Computed values

r²SCAN on HSE06 geometries run on o-hafnium dioxide [Pca2_1], substitutional N on the O site adjacent to substitutional Ta on the Hf site (N_O–Ta_Hf), charge +1, spin 1/2, on the O site with 3 Hf at a mean 2.10 Å, about C1 symmetry, nucleus: O with 1 Ta at 2.07 Å and 2 Hf at 2.08 to 2.18 Å, 2.63 Å from the atom with the most spin (remark: the electron may be partly the host's own) finished: ¹⁷O nuclear quadrupole coupling e²Qq/h = 1.80 MHz, atomic spin population (Voronoi partitioning) = 0.039 electrons
r²SCAN on HSE06 geometries run on theta-aluminium oxide, substitutional Ga on the Al site adjacent to substitutional Hf on the Al site (Ga_Al–Hf_Al), charge 0, spin 1/2, on the Al site with 4 O at a mean 1.77 Å and the Al site with 6 O at a mean 1.93 Å, about C1 symmetry, nucleus: O with 2 Al at 1.77 to 1.83 Å and 1 Hf at 2.03 Å, 2.03 Å from the atom with the most spin (remark: this charge is never the stable one) finished: ¹⁷O nuclear quadrupole coupling e²Qq/h = -1.40 MHz, atomic spin population (Voronoi partitioning) = 0.068 electrons
r²SCAN on HSE06 geometries run on monoclinic ZrO2 [P21/c], N on O's site next to Y on Zr's site, charge -1, spin 1/2, on the O site with 4 Zr at a mean 2.21 Å, about C1 symmetry, nucleus: O with 3 Zr at 2.13 to 2.24 Å and 1 Y at 2.29 Å, 2.81 Å from the atom with the most spin (remark: this charge is never the stable one) finished: ¹⁷O nuclear quadrupole coupling e²Qq/h = 1.07 MHz, atomic spin population (Voronoi partitioning) = 0.023 electrons